Within optPBE-vdW, ordered OsAl0.5In0.5O4 (space group P-1) is found to have a volume of 11.2 A^3/atom.
Within r²SCAN, Ca3Sr3As4P2 (space group P-62m) (remark: doubtful: the gap is so narrow that the bands may be crossed or inverted) is found to have a calculated electronic band gap of 0.08 eV.
Ca4Te3O (space group Pm-3m) was studied in GGA-PBEsol (remark: doubtful: the cell and its end members may not have kept one structure), where its energy of mixing ΔE_mix (reference states: CaO and CaTe, both in space group Fm-3m) equals 412.5 meV/atom.
V3Ge (space group P4/mmm) was studied in PET-OMAD-S (machine-learned potential), where its formation enthalpy equals -0.28 eV/atom. When V3Ge (cubic, Pm-3n) is measured, the formation enthalpy is -141.2 kJ/mol (298 K).
Within r²SCAN, ordered Hf0.5Ti1.5SiC3 (space group P3m1) is found to have an a-axis lattice constant of 3.286 angstrom, a unit cell dimension c of 16.18 angstrom, a density of 4.941 g cm⁻³, a mean nearest-neighbour distance of 1.972 angstrom, a shortest bond length from Hf to its first coordination sphere of 2.090 angstrom and a longest Hf bond length in the first coordination shell of 2.206 angstrom.
Within GGA-PBEsol, Li2ZnGeS4 (space group I-42m) (with the lattice vectors of Li2ZnGeSe4) is found to have a calculated lowest direct bandgap of 1.664 eV. As measured, unstrained Li2ZnGeS4 (β, monoclinic, Pc) has a band gap of 3.49 eV.
Zr3GeO8 (space group Pmmm) was studied in GGA-PBEsol, where its calculated electronic band gap equals 1.39 eV.
Within BEEF-vdW, RbCl2 (space group C2/m) is found to have a volume of 38.2 A^3/atom.
Within HSEsol, GeC (space group P-6m2) (-1% (0001) biaxial strain) is found to have a calculated lowest direct bandgap of 2.563 eV.
zircon-type HfSiO4 (uniaxial strain ∥ [110]: -2%) was studied in TASK, where its calculated electronic band gap equals 6.80 eV. Experiment gives unstrained HfSiO4 (amorphous) a band gap of 6.0 eV.
Within r²SCAN, chalcopyrite CuGaSe2 (+0.5% (100) biaxial strain) is found to have a strain energy of 0.302 meV/atom and an average in-plane stress (σxx + σyy)/2 (tensile > 0) of 0.438 GPa.
Within rev-vdW-DF2, TiNbRu3Ga (space group Amm2) (uniaxial strain ∥ [001]: +3%) is found to have a calculated electronic band gap of 0.00 eV.